According to PBEsol, hexagonal YCuZn₄ [#187] has a mean atomic volume of 16 Å^3/atom.
According to r2SCAN+U, rhombohedral Mg₄NiO₅ [#166] has a mean atomic volume of 9 Å^3/atom.